| compound | space group | system | theory | remark | result |
|---|---|---|---|---|---|
| amorphous In-Ga-Zn oxide (In:Ga:Zn = 1:2:1) | - | O atom (neighbours Ga at 1.83 Å (which has 4 O), Ga at 1.91 Å (4 O), Zn at 2.02 Å (4 O); 2.09 Å from the defect) at an O vacancy holding one H (charge +1; as H on metal; the missing O was bonded to 1 In, 2 Ga and 1 Zn; nearest metals Ga at 1.8 Å, Ga at 2.1 Å, In at 2.2 Å, Zn at 2.4 Å and Zn at 3.6 Å) | HSE06 ΔSCF on r2SCAN geometries | not checked against measurements; a learned potential made the glass; without the cell's charged background, about 0.2 eV higher per unit of positive charge | ΔBE(O 1s) relative to the O mean in the defect-free film -0.03 eV |
| amorphous SiO$_{2}$ surface with 4.1 OH groups per nm² | - | band of the O-H stretch of hydrogen-bonded OH bonded to Si (the lower in wavenumber of 2 such; one mode per cell) at the reacting site before the step O-H* + O-SiH3* → (O)2SiH2* + H2 (earlier: SiH3(NiPr2) binds at O-H and loses NiPr2 as HNiPr2), 1.5 nm² cell | GGA-PBEsol | not checked against measurements; one small patch, and a learned potential made the glass | IR intensity per cell with the field normal to the surface 0.0 km/mol |
| monoclinic Ga$_{2}$O$_{3}$ | - | cobalt atom occupying a gallium lattice site (CoGa), octahedral Ga site, neutral, 1e20 defects/cm³, averaged over directions | PBEsol (partly with r2SCAN force constants) + T-matrix and Boltzmann transport | the same calculation in r2SCAN missed its lab check | lattice thermal conductivity κ$_{L}$ at 200 K 26.7 W/(m·K); lattice thermal conductivity κ$_{L}$ at 400 K 11.8 W/(m·K); lattice thermal conductivity κ$_{L}$ at 600 K 7.67 W/(m·K) |
| fluorinated α-Al2O3(1-102), with 8.2 terminal F and 8.2 bridging F per nm² | - | surface Al atom (bonded to 5 O and F; 3.2 Å below the surface's top heavy atom; one of 10 alike) | r2SCAN+rVV10 | the surface is metastable, as it has a lower form | minimum bond distance r$_{min}$(Al–O) 1.83 angstrom; maximum Al–O bond length 2.00 angstrom; d(Al–F) 1.94 angstrom |
| glassy In$_{2}$O$_{3}$ | - | In atom (bonded to 6 O; 2.57 Å from the defect) at interstitial H (charge +1; as a hydroxyl; nearest metals In at 2.6 Å, In at 2.6 Å, In at 2.7 Å, In at 3.1 Å and In at 3.3 Å) | LAK on r2SCAN geometries | such values missed their lab check, which had only other elements; a learned potential made the glass; the sign means little, as η is near 1 | indium-115 quadrupolar coupling C_Q -137 MHz |
| dmbd adsorbed on Ru/Si-terminated CsCl-type RuSi(110) | - | dmbd: 2,3-dimethylbutadiene | detailed balance with unit sticking on rev-vdW-DF2 | this method missed its lab check on binding energies | log₁₀ of the desorption rate coefficient in s⁻¹ at 200 °C 3.4; log₁₀ of the desorption rate coefficient in s⁻¹ at 300 °C 6.0; log₁₀ of the desorption rate coefficient in s⁻¹ at 400 °C 7.9 |
| amorphous 5:1:3 indium-gallium-zinc oxide | - | O atom (bonded to 4 In; 3.11 Å from the defect) at an O vacancy (charge 0; the missing O was bonded to 2 In and 1 Zn; nearest metals In at 1.4 Å, In at 2.1 Å, Zn at 2.2 Å, In at 3.2 Å and Zn at 3.3 Å) | HSE06 on r2SCAN geometries | such values missed their lab check; a learned potential made the glass | C_Q (e²qQ/h) of ¹⁷O 2.52 MHz |
| t-phase (P42/nmc) Hf$_{0.5}$Zr$_{0.5}$O$_{2}$ with Gd and Sc dopants on 3.12% and 3.12% of the cation sites and compensating vacancies on 1.56% of the O sublattice | - | stress-free, one quasi-random Hf15Zr15GdScO63 cell | HSE | the same calculation in r2SCAN+rVV10 missed its lab check; the tetragonal cell is distorted, and is tetragonal only on average; functionals disagree widely | average low-frequency dielectric constant at constant strain 33.8; lowest principal static κ at fixed strain 19.6; intermediate principal static dielectric constant at constant strain 35.0; largest principal static dielectric constant at fixed strain 46.7 |
| organosilicate glass (SiCOH) with one methyl group to three Si (modelled as Si30C10O55H30) | - | reaction Si-O + H2O → Si-OH + H-O of one molecule with one Si-O bond, at the bond with the lowest transition state found | r2SCAN on r2SCAN+rVV10 geometries | barely checked against measurements; the glass is a bond-switching model; probably about 0.2 eV too low, to judge by coupled cluster on molecules | energy barrier relative to the most stable pre-reaction complex at the bond 0.97 eV |
| gas-phase reaction GeMe(OMe)3 → Ge(OMe)3 + Me | - | - | ωB97M-V//PBE0-D3(BJ) in PySCF | - | bond dissociation energy at 298 K (as an enthalpy) 346.2 kJ/mol |
| (100) surface of Si$_{0.5}$Ge$_{0.5}$ in the 2×1 reconstruction with one H at each end of every dimer | - | etch step (*Si)Ge(OH)3 + H2O(g) → *SiH + Ge(OH)4(g) (H2O breaking the last Ge-Si back bond; once the site has reacted with 2 H2O), at the Ge that starts bonded to O at 1.78, O at 1.79, O at 1.80 and Si at 2.39 Å, whose 2.39 Å bond breaks, 1.22 nm² cell | RPBE//r2SCAN+rVV10 | not checked against measurements; may include the relief of strain in an etched pit; one random arrangement of the alloy | reaction energy from separated reactants to separated products -0.51 eV; relative energy of the adsorbed product state (separated reactants = 0) -0.20 eV; E$_{des}$ of the gaseous product -0.31 eV |
| aqueous [Cu(C3H3NS)(H2O)5]²⁺ | - | octahedral, doublet, ligand bound by 1 ring N; ligand, in any protonation state: thiazole | B3LYP-D4/C-PCM with no outer waters | - | O–H bond length for the most positively charged H 0.972 angstrom; zero-point energy 469.5 kJ/mol; coordination number of copper 6 |
| H$_{3}$O⁺-assisted hydrolytic cleavage of the Ge–O linkage of Ge(OH)$_{3}$-OSiH$_{3}$ (a molecular model of SiGe oxide) in water | - | 3 further explicit waters, etchant at 1 mol/L, associative path | PBE0-D3(BJ)/SMD//B3LYP-D4 | this method missed its lab check; probably too high, as the hydronium must stay beside the bond | Gibbs free energy of the reactant complex relative to the separated reactants at 25 °C 22.3 kJ/mol; G$_{rel}$ of the 1st TS (forming Ge–O bond, 25 °C, zero at separated reactants) 49.3 kJ/mol; free energy of intermediate 1 (adduct) at 25 °C with respect to the separated reactants 46.5 kJ/mol; ΔG of the second intermediate vs. separated reactants (adduct, 25 °C) 60.0 kJ/mol; TS3 free energy vs. free reactants (H transfer with Ge-O bond rupture, 25 °C) 60.0 kJ/mol; Gibbs free energy change from the separated reactants to the product complex at 25 °C 39.4 kJ/mol |
| AlN with 8.33% cation-site Lu doping in the layered-hexagonal (h-BN-type) phase, layers held planar | - | stress-free, one quasi-random Al44Lu4N48 cell | GGA-PBEsol | the same calculation in HSE06 missed its lab check | calculated bandgap energy (counting any defect levels) 2.87 eV |
| Rh | #225 | self-supporting film (orientation (110), thickness 0.27 nm), 2 atomic layers | RPBE on rescaled r2SCAN geometries | - | electronic density of states at the Fermi energy, N(E$_{F}$) 1.39 states/(eV atom) |
| 2H-MoSe$_{2}$ | - | arsenic in an interstitial position (As$_{i}$), with the pure elements as reservoirs | HSE | a lower state may be missing; not checked against measurements | formation energy with the Fermi level at midgap 3.66 eV; most stable charge state with the Fermi level at midgap -1 e; charge-state +3 formation energy (E$_{F}$ at the VB maximum) 3.47 eV; charge-state +2 formation energy (E$_{F}$ at the VB maximum) 3.49 eV; charge-state 0 formation energy (E$_{F}$ at the VB maximum) 3.92 eV; charge-state -1 formation energy (E$_{F}$ at the VB maximum) 4.36 eV |